Computed values

Formula; Symmetry; Case; Theory; Remark; Thermoelectric power (TEP) at 600 K with doping of 1e+18 per cubic centimetre [μV/K]; Thermoelectric power (TEP) at 600 K with doping of 1e+19 per cubic centimetre [μV/K]; Thermoelectric power (TEP) at 600 K with doping of 1e+20 per cubic centimetre [μV/K]; Thermoelectric power (TEP) at 600 K with doping of 1e+21 per cubic centimetre [μV/K]
AlB2-type magnesium diboride; -; p-type transport; HSE06 + SOC; -; 5; 5; 5; 5
Cs2P3; Fmmm; electrons; r²SCAN + SOC; The undoped crystal's own electrons and holes change the coefficient by 10 μV/K or more up to 10¹⁸ per cm³ at 900 K, and the second set's often at heavier doping and lower temperature too. Those values hang on the gap, and on giving electrons and holes the same relaxation time. r2SCAN usually makes a gap too narrow. HSE06 gives these bands a gap of 1.37 eV; -611; -414; -229; -79